First-principles data

HSE06+SOC predicts that holes in O4ScV in P2/c, monoclinic has a Seebeck coefficient at 300 K (doping 1e+18 per cm³) of 617 μV/K, a Seebeck coefficient at 300 K (doping 1e+19 per cm³) of 420 μV/K, a Seebeck coefficient at 300 K (doping 1e+20 per cm³) of 229 μV/K and a Seebeck coefficient at 300 K (doping 1e+21 per cm³) of 72 μV/K.

HSE06+SOC predicts that CoHfP in Pnma, orthorhombic has a undoped Seebeck coefficient (c, 300 K) of -81 μV/K, a undoped Seebeck coefficient (c, 600 K) of -83 μV/K and a undoped Seebeck coefficient (c, 900 K) of -76 μV/K.

HSE06+SOC gives AuGa5Te8 in C2, monoclinic a undoped carriers of each sign (300 K) of 6e+14 per cm³, a undoped carriers of each sign (600 K) of 1.8e+17 per cm³ and a undoped carriers of each sign (900 K) of 1.9e+18 per cm³.

DFT-r2SCAN predicts that Bi2O5Sr2 in Pnma, orthorhombic (300 K) has a cubic forces at classical thermal displacements percent of harmonic of 19, a four phonon percent of heat carrying phonons scattering of 6 and a tunnelling percent of conductivity of 9.

r2SCAN+U predicts that Ni6O7 in P-1, triclinic has a nearest neighbours (Ni–O) of 1.87 Å.

r2SCAN+SOC gives holes in BaBiClO2 in Cmcm, orthorhombic a Seebeck coefficient at 600 K (doping 1e+18 per cm³) of 734 μV/K, a Seebeck coefficient at 600 K (doping 1e+19 per cm³) of 536 μV/K, a Seebeck coefficient at 600 K (doping 1e+20 per cm³) of 337 μV/K and a Seebeck coefficient at 600 K (doping 1e+21 per cm³) of 138 μV/K.

r2SCAN+rVV10 predicts that Br2NbSe2 in C2/m, monoclinic (300 K) has a median free path (heat carriers) of 48 nm, a median speed (heat carriers) of 2.2 km/s and a median lifetime (heat carriers) of 19 ps.

r2SCAN+U predicts that AgCrO8S2 in C2/m, monoclinic has a magnetic moment of 0.00 μB/atom.

HSE06+SOC predicts that holes in AgCl6Cs2Sb double perovskite has a Seebeck coefficient at 900 K (doping 1e+18 per cm³) of 656 μV/K, a Seebeck coefficient at 900 K (doping 1e+19 per cm³) of 458 μV/K, a Seebeck coefficient at 900 K (doping 1e+20 per cm³) of 263 μV/K and a Seebeck coefficient at 900 K (doping 1e+21 per cm³) of 80 μV/K.

DFT-r2SCAN predicts that Ca2CuMg2P3 in P6_3/mmc, hexagonal has an isochoric specific heat at 298 K of 0.631 J/(g K).

DFT-r2SCAN predicts that Cr2GaKO8 in C2/m, monoclinic has a strongest infrared line of 860 cm-1, a strongest infrared line's intensity of 2572 km/mol, a total infrared intensity of 7784 km/mol and a highest polar longitudinal frequency of 1048 cm-1.

r2SCAN+rVV10 predicts that MnGa2Te3S in P1 (at 600 K) has a lattice thermal conductivity of 2.4 W/(m K), an isotopically pure lattice thermal conductivity of 2.4 W/(m K), a lattice thermal conductivity in 100 nm grains of 1.5 W/(m K), a lattice thermal diffusivity of 1.7 mm²/s, an isochoric heat capacity of 1.43 MJ/(m³ K) and a heat capacity weighted anharmonic linewidth percent of frequency of 2.8.

DFT-r2SCAN predicts that orthorhombic BaGe2 (300 K) has a median free path (heat carriers) of 19 nm, a median speed (heat carriers) of 1.7 km/s and a median lifetime (heat carriers) of 11 ps.

DFT-r2SCAN gives AsCaO6Sb in P-31c, trigonal a strongest infrared line of 526 cm-1, a strongest infrared line's intensity of 2552 km/mol, a total infrared intensity of 5875 km/mol and a highest polar longitudinal frequency of 734 cm-1.

r2SCAN+rVV10 and r2SCAN gives CuH10C10P2O2I in C2 a strongest Raman line of 52 cm-1, a strongest Raman line percent of area of 11, a strongest Raman line efficiency of 270 ×10⁻⁹ per cm per sr, a total Raman efficiency of 2500 ×10⁻⁹ per cm per sr and a mean electronic permittivity of 3.52.

r2SCAN+SOC predicts that holes in Nb2Se9 in P-1, triclinic (remark: The undoped crystal's own electrons and holes change the coefficient by 10 μV/K or more up to 10¹⁸ per cm³ at 600 K and up to 10¹⁹ at 900 K, and the second set's often at heavier doping and lower temperature too. Those values, of which some even have their sign reversed, hang on the gap, and on giving electrons and holes the same relaxation time. r2SCAN usually makes a gap too narrow. HSE06 gives these bands a gap of 1.48 eV) has a Seebeck coefficient at 600 K (doping 1e+18 per cm³) of 692 μV/K, a Seebeck coefficient at 600 K (doping 1e+19 per cm³) of 546 μV/K, a Seebeck coefficient at 600 K (doping 1e+20 per cm³) of 348 μV/K and a Seebeck coefficient at 600 K (doping 1e+21 per cm³) of 152 μV/K.

DFT-r2SCAN predicts that Pd3S8Ta2 in Pbam, orthorhombic has a rms displacement at 298 K (S, a) of 0.093 Å, a rms displacement at 298 K (S, b) of 0.091 Å and a rms displacement at 298 K (S, c) of 0.088 Å.

r2SCAN+SOC predicts that electrons in half-Heusler LuNiSb in F-43m (remark: The undoped crystal's own electrons and holes change the coefficient by 10 μV/K or more up to 10¹⁸ per cm³ at 300 K, up to 10¹⁹ at 600 K and up to 10²⁰ at 900 K, and the second set's often at heavier doping and lower temperature too. Those values, of which some even have their sign reversed, hang on the gap, and on giving electrons and holes the same relaxation time. HSE06 gives these bands a gap of 0.31 eV) has a highest power factor over relaxation time (300 K) of 23 ×10¹⁰ W/(m K² s), a highest power factor over relaxation time (600 K) of 56 ×10¹⁰ W/(m K² s) and a highest power factor over relaxation time (900 K) of 95 ×10¹⁰ W/(m K² s).

DFT-r2SCAN gives NbIrSn in F-43m an electron Frohlich coupling of 0.196, an electron polaron binding of 5.8 meV, an electron polaron mass of 0.26 m_e and a mean longitudinal polar phonon of 30 meV.

HSE06+SOC gives electrons in PbGaO(BO3) in Pnma a highest power factor over relaxation time (300 K) of 17 ×10¹⁰ W/(m K² s), a highest power factor over relaxation time (600 K) of 31 ×10¹⁰ W/(m K² s) and a highest power factor over relaxation time (900 K) of 41 ×10¹⁰ W/(m K² s).

r2SCAN+rVV10 and r2SCAN gives monoclinic As2Se3 a mean longitudinal polar phonon of 22 meV.

r2SCAN+SOC predicts that holes in Ba2O8P2Sr in R-3m, rhombohedral has a highest power factor over relaxation time (300 K) of 13 ×10¹⁰ W/(m K² s), a highest power factor over relaxation time (600 K) of 22 ×10¹⁰ W/(m K² s) and a highest power factor over relaxation time (900 K) of 22 ×10¹⁰ W/(m K² s).

DFT-r2SCAN predicts that MgZnSnO4 in Imma (at 300 K) has a frequency below which heat is carried in 100 nm grains (50%) of 94 cm-1 and a frequency below which heat is carried in 100 nm grains (90%) of 248 cm-1.

r2SCAN+U gives Al2AsMnO8 in Cmmm, orthorhombic a mean phonon frequency (Mn) of 325 cm-1, a mean phonon frequency (Al) of 381 cm-1, a mean phonon frequency (As) of 281 cm-1 and a mean phonon frequency (O) of 510 cm-1.

r2SCAN+SOC gives CdMgP4Si2 in I-4, tetragonal a undoped Seebeck coefficient (a, 900 K) of -491 μV/K and a undoped Seebeck coefficient (c, 900 K) of -439 μV/K.

DFT-r2SCAN gives AsP4Y in P2_1/m, monoclinic (600 K) a frequency below which heat is carried in 100 nm grains (50%) of 73 cm-1 and a frequency below which heat is carried in 100 nm grains (90%) of 141 cm-1.

DFT-r2SCAN predicts that Ca2N8Si5 in Cc, monoclinic (600 K) has a lattice thermal conductivity of 3.7 W/(m K), an isotopically pure lattice thermal conductivity of 3.7 W/(m K), a lattice thermal conductivity in 100 nm grains of 3.1 W/(m K), a lattice thermal diffusivity of 1.3 mm²/s, an isochoric heat capacity of 2.93 MJ/(m³ K) and a heat capacity weighted anharmonic linewidth percent of frequency of 2.6.

r2SCAN+rVV10 predicts that BiInSe3 in R3m has an isochoric specific heat at 298 K of 0.216 J/(g K).

DFT-r2SCAN gives AuKO8S2 in C2/c, monoclinic a strongest infrared line of 810 cm-1, a strongest infrared line's intensity of 3017 km/mol, a total infrared intensity of 6874 km/mol and a highest polar longitudinal frequency of 1349 cm-1.

r2SCAN+rVV10 gives GaSe in C2/m, monoclinic (600 K) a frequency below which heat is carried in 100 nm grains (50%) of 51 cm-1 and a frequency below which heat is carried in 100 nm grains (90%) of 101 cm-1.

DFT-HSE06 gives F6MoZn in C2/m, monoclinic an electronic permittivity of 2.32, a refractive index of 1.52, a birefringence of 0.022, a reflectance below the gap of 0.043 and an electronic polarisability of 8.29 Å³ per formula unit.

r2SCAN+rVV10 gives Ba2MgBiAs in Cmc21 (remark: without LO-TO splitting) a highest zone-center phonon of 235 cm-1.